Simulation summary

## hexagonal Ag1 Al2 Cu1 O4(11-20) (P-6m2, no. 187), 4.4 Å thick film
PBE+D4 results
IP: 4.61 eV

## alpha-gallium oxide(10-11) (R-3c, no. 167), 8.3 Å thick film
PBE results
IP: 7.35 eV

## In2GaPAs2 (Imm2), (010) surface, 8.3 Å film
PBEsol results
IP: 4.90 eV

## scheelite-type rubidium pertechnetate(001), 13.1 Å thick film
MS2 results
IP: 7.65 eV

## hexagonal zinc telluride (ZnTe) (P6_422, no. 181), (10-10) slab, 9.9 Å thick film
PBE results
IP: 4.82 eV
observed: ZnTe (cubic): ionisation energy 5.76 eV (298 K, photoelectric threshold)

## anatase-type zirconia(110), 4.2 Å thick film
revPBE results
IP: 5.14 eV

## KAlTe2 (I4/mcm), (101) surface, 5.3 Å film
HSE06@PBE results
IP: 4.99 eV

## Pd1 Pt1 S2 Te2, two-dimensional (2D) nanosheet
HSE06@PBE results
IP: 5.66 eV

## monoclinic S4 Sn1 Zr1 (P2/m, no. 10), two-dimensional (2D) nanosheet, 5-layer slab
B3LYP results
IP: 7.28 eV

## α-quartz SiO2 (P3121), (0001) surface, 7.4 Å film
PBE results
IP: 8.42 eV
observed: SiO2 (amorphous): ionisation energy 9.4 eV

## trigonal H2 Mg2 O3 (P-3m1, no. 164), two-dimensional (2D) nanosheet, 1L nanosheet
revTPSS results
IP: 3.86 eV

## Sn3ZnO4 (Pmm2), sheet, 3 layers
r2SCAN+D3(BJ) results
remark: doubtful
IP: 3.78 eV

## Sb2Se2Te (R3m), sheet, 2 layers
LDA results
remark: doubtful
IP: 4.88 eV

## monoclinic Bi2 Sb1 Sc1 Te6 (Cm, no. 8), two-dimensional (2D) nanosheet, 2-layer slab
SCAN results
remark: doubtful
IP: 4.62 eV

## zincblende magnesium telluride(110), 11.5 Å thick film
PBE results
IP: 5.80 eV

## rock-salt cesium iodide(110), 5.4 Å thick film
LDA results
IP: 5.60 eV
observed: CsI (Pm-3m): ionisation energy 6.4 eV (photoemission threshold)

## tetragonal Ga1 Na1 Te2(101) (I4/mcm, no. 140), 13.0 Å thick film
PBEsol results
IP: 4.96 eV

## SnSiO4 (Pmn21), (100) surface, 7.4 Å film
TPSS results
IP: 6.46 eV

## tetragonal As1 Be1 Li1(100) (P4/nmm, no. 129), 11.3 Å thick film
SCAN results
IP: 4.39 eV

## chromium triiodide (CrI3), two-dimensional (2D) nanosheet
PBE results
IP: 5.79 eV

## rhombohedral As1 Ga1 P2 Se6 (R3, no. 146), two-dimensional (2D) nanosheet, 1L nanosheet
PBE+rVV10L results
IP: 5.20 eV

## ilmenite-type LiNbO3 (R-3), (0001) surface, 4.7 Å film
PBEsol results
IP: 6.62 eV

## orthorhombic Ge1 Si1 Sn1(100) (Imm2, no. 44), 6.2 Å thick hydrogen-passivated film
PBEsol results
IP: 4.55 eV

## sodium sulfide (Na2S), (111) thin film, thickness ≈ 11 Å, K substituted for the outermost Na
PBE+D3(BJ) results
IP: 2.33 eV

## monoclinic Bi5 Sb1 Te9 (Cm, no. 8), two-dimensional (2D) nanosheet, 2-layer slab
r2SCAN+D4 results
remark: doubtful
IP: 5.18 eV

## LiZnP (F-43m), (110) surface, 14.2 Å film
WC results
IP: 4.00 eV

## CuPt-type In0.5Al0.5P(11-20), 6.0 Å thick film
PBEsol results
IP: 5.49 eV

## monoclinic ordered SnS1.5Se0.5 (C2/m, no. 12), two-dimensional (2D) nanosheet, 2-layer slab
HSE06@PBE results
IP: 6.77 eV

## trigonal Si2 Sn1(11-20) (P-3m1, no. 164), 4.1 Å thick hydrogen-passivated film
PBE results
IP: 5.10 eV

## orthorhombic Br4 K1 Sc1(010) (Cmmm, no. 65), 10.6 Å thick film
PBEsol results
IP: 6.54 eV

## monoclinic ordered GeS0.2Te0.8(010) (Cm, no. 8), 8.3 Å thick film
HSE06 results
IP: 5.15 eV

## monoclinic Mg1 O2 Sn1(010) (P2_1/m, no. 11), 7.0 Å thick film
PBEsol results
IP: 4.63 eV